r2SCAN meta-GGA predicts that Ag2CuF6 (silver copper fluoride) (space group P2_1/c) (for T = 300 K) has an a-axis lattice thermal conductivity of a single 100 nm grain of 1.7 W/(m·K), an intragranular κ_lat along the b axis (grain size 100 nm) of 1.6 W/(m·K) and a single-grain lattice thermal conductivity κl (c axis, 100 nm grain) of 1.6 W/(m·K).
r2SCAN meta-GGA gives B3 Ba2 O9 Sc1 Zn1 (space group P-1) (for T = 300 K) an a-axis lattice thermal conductivity of a single 100 nm grain of 1.5 W/(m·K), an intragranular κ_lat along the b axis (grain size 100 nm) of 1.7 W/(m·K) and a single-grain lattice thermal conductivity κl (c axis, 100 nm grain) of 1.8 W/(m·K).